1. Ga3Al2P4Sb (Imm2): SCAN (remark: doubtful: it includes the strain energy of another functional's geometry) formation energy -0.44 eV per atom
2. titanium orthosilicate (Cmmm): AM05 (remark: without LO-TO splitting) highest-frequency Γ mode without LO–TO splitting 853 1/cm
3. RbLiH2Br2Cl2 (C2), C2 order with 44% unlike pairs: HSE06 hybrid DFT total energy with respect to the C2 configuration with 67% unlike-atom pairs 4.517 meV atom⁻¹
4. Hf2TiAl3C2 (P3m1): PET-OMat-S (machine-learned potential) C44 4.12 GPa, VRH Poisson's ratio 0.386
5. NbAlN (P4/nmm): BEEF-vdW lowest optical phonon frequency at Γ (imaginary shown as negative) 140.7 1/cm
6. Mg2Hg3Zn2Te7 (R3m): r2SCAN meta-GGA average electron effective mass 0.06 m₀
7. Sr2Rh4NiBi3 (P-4m2): PBEsol+DMFT largest long-lived d-shell local moment in the paramagnetic state 0.419 Bohr magnetons, maximum equal-time d-shell moment 1.154 Bohr magnetons, quasiparticle mass enhancement 1/Z 1.570
8. TaVSSe3 (P3m1), fixed TaSnSSe3 cell: optB88-vdW N(E) within ~0.2 eV of EF 0.736 states/eV per atom, near-EF spin polarization 43.30 %, maximum atom-resolved spin moment 1.442 Bohr magnetons